Crystal & Symmetry & Case & Functional & Remark & Conduction-band effective mass [m_e] \\
\hline
KBiO2 & R-3m & at 2.5 GPa & BLYP & - & 0.36 \\
Sn3PtS7Se & R3m & +1% uniaxial strain along [0001], other dimensions held & GGA-PBEsol & doubtful & 0.50 \\
monoclinic Pb$_{8}$Cd$_{2}$S$_{5}$Te$_{5}$ & Cm & -2% uniaxial strain along [100] & GGA-PBE & - & 0.25 \\
orthorhombic ordered Sn$_{0.25}$Si$_{0.75}$O$_{2}$ & Cmmm & +3.38% shear strain between [010] and [001] & GGA-PBEsol & - & 0.35 \\